Calculated properties

A neutral vacant aluminum site in LaTi₂AlO₆ [Pmc2₁] (supercell of 40 atoms) was studied in DFT (r2SCAN), where its mean outward NN displacement Δr around the defect equals 0.563 angstrom and its displacement d_max of the most displaced host atom equals 0.618 angstrom. A substitutional aluminum impurity at the cobalt site in CoAuSn₆ [R3̄] (1 in every 4 substituted) was studied in r2SCAN+rVV10 (remark: doubtful), where its energy of substitution equals 0.37 eV. MnFe₂Pt [I4/mmm] was studied in HSE12s (remark: not the ground state), where its calculated band gap equals 0.00 eV. Within PET-OMat-S (machine-learned potential), U₄Ir₄TlIn [P4/m] is found to have a mean atomic volume of 21.0 Å³ per atom.